First-principles data

Q: What does HSE06 give for Cu substituting for Ga in V2GaC (P63/mmc) (1 in 8) (remark: doubtful: it includes the strain energy of another functional's geometry)?
A: The substitution energy is 0.96 eV.